First-principles data

| Formula | Space group | System | Functional | Remark | Result |
|---|---|---|---|---|---|
| BaMgCu2 | R-3m | on the lattice of BaMgAu2 | SOGGA | - | electronic DOS in a window of about ±0.2 eV centered on the Fermi energy 0.551 states/eV per atom; mean Fermi velocity ⟨vF⟩ 5.322 10⁵ m/s |
| ZrZnAl2 | P4/mmm | - | PBEsol | - | phonon-limited basal-plane resistivity at 300 K 6.781 uOhm cm; ρph(300 K) along c 5.679 uOhm cm; electron-phonon coupling constant λ 0.170; electron mean free path at 300 K 23.97 nm |
| SnPtS3Se | Cm | +1% [001] uniaxial strain | r2SCAN+D3(BJ) | - | a 13.10 angstrom; b-axis lattice constant 3.629 angstrom; c 6.350 angstrom; calculated density 6.092 g/cm³; mean nearest-neighbour distance 2.452 angstrom; d_min(Sn–first shell) 2.558 angstrom |
| NiAg7 | Fm-3m | - | PET-OMat-S (machine-learned potential) | - | atomic volume 16.9 Å³/atom |
| Sr4As2HBr | R-3m | - | LDA (VWN) | - | calculated band gap 1.39 eV |
| YInGa2N4 | I-4 | ε_biax = -3.6% in the (001) plane, all other strains zero | PBEsol | - | ΔE vs. the undeformed cell 40.20 meV atom⁻¹; mean in-plane normal stress in the tension-positive convention -14.03 GPa |
| CaMg2Se3 | Immm | - | PBEsol | - | direction-averaged hole mass mh (harmonic mean) 0.381 m_e; Hill-averaged shear modulus GH 37.65 GPa; aggregate Young's modulus Y (VRH) 93.21 GPa; highest Γ-point phonon frequency of the simulation cell 245.0 cm⁻¹; Poisson's ratio νH in the Hill approximation 0.238; polycrystalline longitudinal elastic wave velocity vl 5.166 km s⁻¹ |
| Zr4FePd | P4/mmm | - | r2SCAN | without LO-TO splitting | highest phonon wavenumber at q = 0 (without LO–TO splitting) 213 cm⁻¹ |
| BaSrS2O8 | R-3 | external pressure of 5 GPa | HSE06 | - | calculated band gap 8.29 eV |
| InGa3Al2Sb6 | Pmm2 | - | LDA | - | ΔHf -0.11 eV per atom |
| NdFeSi3 | I4mm | - | PBEsol+SOC | - | net spin moment 0.60 Bohr magnetons per atom |
| HfZr2SiO8 | I-42m | external pressure of 5 GPa | r2SCAN | without LO-TO splitting | highest phonon wavenumber at q = 0 (without LO–TO splitting) 868 cm⁻¹ |